elemental silicon-I, Fe(i) defect, charge 0, spin 1, about Td symmetry, nucleus: Si with 4 Si at 2.36 Å, 6.09 Å from the atom with the most spin, mean of 24 alike
functional: HSE06
remark: the isotropic part lacks core polarization
²⁹Si A-tensor principal component of least magnitude: 0.72 MHz
middle principal silicon-29 HFC value by magnitude: 1.11 MHz
largest-magnitude principal component of A(²⁹Si): 1.35 MHz